Simulation summary

Ba₄MgAu [P2₁/m, #11]; DFT-r2SCAN; log moment slope with log volume: 1.67; hydrostatic bulk modulus: 12.5 GPa
HoTeI [Pmmn, #59]; DFT-HSE06 (remark: 4f levels left out); calculated band gap: 1.98 eV
LaCu₃Ga₂ [Cmmm, #65]; DFT-r2SCAN; volume: 16.6 Å³ per atom
CuAmBr₆ [C2/m, #12]; r2SCAN+rVV10; sizes of spin moments (with spin-orbit coupling, Cu): 0.52 μB; sizes of spin moments (with spin-orbit coupling, Am): 5.22 μB; sizes of spin moments (with spin-orbit coupling, Br): 0.14 μB; net spin moment (with spin-orbit coupling): 3.91 μB per formula unit